I2Lu2Si (R-3m) by G0W0@HSE06 with spin-orbit coupling -> signed inversion gap at the G0W0 level (negative when bands are inverted) 1.12 eV, G0W0 class margin 1.12 eV
Zn4Sn2O7(O3) (Imm2) by HSE06 -> calculated lowest direct bandgap 2.49 eV
BO3Rh (R-3c) by r2SCAN -> E_f -1.76 eV/atom
chalcopyrite zinc tin arsenide, (1 0 2) face by r2SCAN -> specific surface energy 0.70 J m-2
N4ScTi3 (Pm-3m) by r2SCAN -> E_f -1.97 eV/atom
F6MnNaRb2 (I4/mmm) by r2SCAN+U, with HSE06's ε∞ -> low-frequency dielectric constant 6.0
Ge2HfO6 (P-31m), gap: G0W0 by the Bethe-Salpeter equation (on r2SCAN's bands, from G0W0's gap) -> calculated excitation energy of the lowest bright exciton (using the G0W0 quasiparticle gap) 6.05 eV
potassium hexafluorogermanate (P-3m1) by G0W0@r2SCAN (with r2SCAN's spin-orbit coupling added) -> calculated smallest direct gap from G0W0 with spin-orbit coupling 11.46 eV, calculated energy of the minimum direct gap above Eg in G₀W₀ with SO coupling 0.00 eV